Computed values

α-quartz SiO2 (P3221), interstitial F, charge 0, spin 1/2, about C1 symmetry, nucleus: F with 1 Si at 1.62 Å, part of the defect, 3.64 Å from the atom with the most spin | HSE06 (remark: in a test radical the isotropic part was over 25% off the all-electron value) | isotropic ¹⁹F hyperfine coupling constant: -0.68 MHz | ¹⁹F dipolar hyperfine coupling T (A∥ = A_iso + 2T): 7.59 MHz
monoclinic HfO₂, C–F defect pair (C_O–F_O), charge 0, spin 1/2, on the O site with 4 Hf at a mean 2.20 Å and the O site with 3 Hf at a mean 2.08 Å, about C1 symmetry, nucleus: F with 3 Hf at 2.10 to 2.34 Å, part of the defect, 2.63 Å from the atom with the most spin | PBEsol on HSE06 geometries (remark: this charge is never the stable one; in a test radical the isotropic part was over 25% off the all-electron value) | isotropic ¹⁹F hyperfine coupling constant: -10.4 MHz | ¹⁹F dipolar hyperfine coupling T (A∥ = A_iso + 2T): 3.85 MHz
4H-SiC, F–N defect pair (F_C–N_C), 4H polytype, charge -1, spin 1/2, on the hexagonal site of C and the quasi-cubic site of C, about C1 symmetry, nucleus: F with 2 Si at 1.63 to 2.01 Å, part of the defect, 2.01 Å from the atom with the most spin | PBEsol on HSE06 geometries (remark: in a test radical the isotropic part was over 25% off the all-electron value) | isotropic ¹⁹F hyperfine coupling constant: 5.48 MHz | ¹⁹F dipolar hyperfine coupling T (A∥ = A_iso + 2T): 32.0 MHz
InGaZnO₄ (No. 10), F–H defect pair (Fᵢ–Hᵢ), Ga and Zn ordered in rows, charge +1, spin 1/2, about C1 symmetry, nucleus: F with 2 Zn at 1.96 to 1.99 Å, 1 Ga at 2.02 Å and 1 H at 2.08 Å, part of the defect, 4.31 Å from the atom with the most spin | HSE06 (remark: a lower, rearranged state exists; in a test radical the isotropic part was over 25% off the all-electron value) | isotropic ¹⁹F hyperfine coupling constant: 31.8 MHz | ¹⁹F dipolar hyperfine coupling T (A∥ = A_iso + 2T): 27.4 MHz
alpha-Al₂O₃ (No. 167), F–vacancy defect pair (F_O–V_O), charge 0, spin 1/2, about C1 symmetry, nucleus: F with 3 Al at 1.77 to 2.07 Å, part of the defect, 2.53 Å from the atom with the most spin | PBEsol on HSE06 geometries (remark: in a test radical the isotropic part was over 25% off the all-electron value) | isotropic ¹⁹F hyperfine coupling constant: 1198 MHz | ¹⁹F dipolar hyperfine coupling T (A∥ = A_iso + 2T): 73.2 MHz
wurtzite GaN (P63mc), F on N's site next to a vacancy of Ga, charge +1, spin 1, about Cs symmetry, nucleus: F with 3 Ga at 2.08 to 2.11 Å, part of the defect, 3.6 Å from the atom with the most spin | r2SCAN on HSE06 geometries (remark: the ground state is unsure; in a test radical the isotropic part was over 25% off the all-electron value) | isotropic ¹⁹F hyperfine coupling constant: -6.81 MHz | ¹⁹F dipolar hyperfine coupling T (A∥ = A_iso + 2T): 0.82 MHz